formula & space group & case & theory & result \\
\hline
Ga1 Mg3 N1 & Pm-3m & - & LAK & density of states within about 0.2 eV of the Fermi level 0.279 states/eV per atom \\
Pb4 Se1 Te3 & P4/mmm & ε$_{biax}$ = +1.5% in the (110) plane & HSE06 & strain normal to the (110) plane -0.194 % \\
BeZn3S3Se & R3m & - & HSE06 & theoretical smallest direct gap 3.005 eV \\
BaPbCu4O6 & C2/m & - & SevenNet-0 (machine-learned potential) & formation energy -1.00 eV per atom \\
MoSi2-type Ti$_{2}$Pd & I4/mmm & ε$_{biax}$ = +1.5% in the (110) plane & sX-LDA & density of states within about 0.2 eV of the Fermi level 0.590 states/eV per atom; mean Fermi velocity 4.571 10⁵ m/s \\
As2 In5 N1 P2 & R3m & (0001) in-plane biaxial strain of -2.4%, no out-of-plane cell relaxation & r2SCAN & energy relative to the unstrained cell 14.96 meV/atom; mean in-plane stress, positive in tension -4.266 GPa \\
Mo1 O4 W1 & P4/mmm & - & HSE06 & volume 9.9 Å³ per atom \\
Al1 Bi1 Hg2 O6 & R3 & using the Cd$_{2}$AlBiO$_{6}$ cell parameters & PBEsol & lowest optical phonon at the zone centre (negative if imaginary) 61.98 cm⁻¹ \\
ZnCd5Se2Te4 & P3m1 & - & PET-OMat-S (machine-learned potential) & lowest optical phonon at the zone centre (negative if imaginary) 19.91 cm⁻¹; mean lattice thermal conductivity at 300 K 3.055 W/(m K); lattice thermal conductivity across the c axis at 300 K 3.125 W/(m K); lattice thermal conductivity along the c axis at 300 K 2.913 W/(m K); mean lattice thermal conductivity at 300 K with a single isotope of each element 3.099 W/(m K) \\
Cl6 Hg1 In1 Tl1 & P312 & - & LAK & theoretical smallest direct gap 3.527 eV \\
Mg1 Se2 Te3 Zn4 & R3m & uniaxial strain ∥ [1-100]: -1% & HSE06 & volume 27.3 Å³ per atom \\
Al1 Ga5 N6 & Cmmm & ε$_{biax}$ = +1% in the (001) plane & MACE-MPA-0 (machine-learned potential) & energy relative to the unstrained cell 1.563 meV/atom; mean in-plane stress, positive in tension 2.577 GPa \\